Computed values

| formula | space group | functional | remark | formation enthalpy [eV atom⁻¹] | experiment |
|---|---|---|---|---|---|
| BiSbO4 | Cm | GGA-PBEsol | - | -1.29 | - |
| ZrAuCu | P-6m2 | r2SCAN+rVV10 | - | -0.40 | - |
| lithium calcium lead bromide (Li2CaPbBr6) | R3 | SCAN | doubtful: it includes the strain energy of another functional's geometry | -1.78 | - |
| vacancy-ordered double perovskite Rb2SnCl6 | - | r²SCAN | - | -1.76 | formation enthalpy -1529 kJ/mol (single crystal, 298 K) |
| Z-phase TaCrN | P4/nmm | RPA@r2SCAN | - | -0.85 | - |
| Sc2Se3 | R-3c | PET-MAD-S 1.6 (machine-learned potential) | - | -1.94 | - |
| MgHgSeTe | P3m1 | HSE06 | - | -0.73 | - |
| O2 S1 Sc2 | C2/c | SevenNet-l3i5 (machine-learned potential) | - | -2.97 | O2 S1 Sc2 (hexagonal, P63/mmc): formation enthalpy -1828 kJ/mol (298 K) |
| As4 In5 Sb1 | I-4m2 | WC | - | -0.16 | - |
| bismuth oxide (Bi2O3) | R-3c | BLYP | doubtful: it includes the strain energy of another functional's geometry | -1.11 | Bi2O3 (monoclinic, P21/c): formation enthalpy -574 kJ/mol (298 K) |
| Ge2 Ni6 Si1 | P-6 | SOGGA | - | -0.49 | - |
| Ca-Pd compound Ca2Pd3 | Immm | GGA-PBEsol | - | -0.64 | - |